CuZn2AlTe4 (space group I-42m), In substituting for Al, 1 in 5 | r2SCAN+rVV10 | calculated widest DOS gap near the Fermi level EF: 1.541 eV | calculated ε(lowest unoccupied) − ε(highest occupied): 1.541 eV
MgHf2O5 (space group Cmc21) | r2SCAN+rVV10 | calculated widest DOS gap near the Fermi level EF: 5.275 eV | calculated ε(lowest unoccupied) − ε(highest occupied): 5.275 eV
TaVGa (space group Imma) | PET-OMat-S (machine-learned potential) | K0: 177 GPa
TaWMo2 (space group P4/mmm), (110) surface, 6.7 Å film | r2SCAN | work function: 4.75 eV